Calculated properties

[HSE06] monoclinic ZnGaInO₄ (#10), lithium replacing zinc next to a gallium antisite on the zinc site (Li_Zn–Ga_Zn), ordered cation sublattice, most stable configuration taken separately for each charge state (remark: not checked against measurements): ΔE^f (q = 0, hydrostatic, ΔV/V_0 = -1.5%) = -81 meV, ΔE^f (q = 0, hydrostatic, ΔV/V_0 = +1.5%) = 71 meV, strain-induced shift in formation energy under -2% in-plane biaxial strain on (001), charge state q = 0 = -74 meV, strain-induced shift in formation energy under +2% in-plane biaxial strain on (001), charge state q = 0 = 45 meV, change in defect formation energy at -1% strain under uniaxial stress along [100], charge state 0 = -13 meV, change in defect formation energy at +1% strain under uniaxial stress along [100], charge state 0 = 12 meV
[B3LYP-D4/C-PCM] second intermediate in the aqueous cleavage of the Zr-O bond of Zr(OH)3-OZr(OH)3 (a cluster model of ZrO2) by HO2⁻ (keeping its O-O bond), 3 further explicit waters, etchant at 1 mol/L, a path on which the metal first binds the new group; at this point: with the bond whole and a new group other than water on the metal: zirconium–oxygen separation along the bond to the leaving group = 2.051 angstrom